When an In atom (bonded to 5 O and 1 H; to 5 O without the defect; 1.96 Å from the defect) at interstitial H (charge -1; as H on metal; nearest metals Zn at 1.6 Å, In at 2.0 Å, Ga at 2.9 Å, Ga at 3.1 Å and In at 3.3 Å) in underdense amorphous InGaZnO4 of density 5.24 g/cm³ is calculated with DFT-r2SCAN (remark: not checked against measurements; a learned potential made the glass; usually not the lowest form at this charge; without the cell's charged background, about 0.2 eV higher per unit of positive charge; with the core hole its sign may differ), the ΔEB(In 1s, initial state) with respect to the pristine-film In average is -0.59 eV and the initial-state indium 1s core-electron binding energy minus that of the same atom without the defect is -0.39 eV.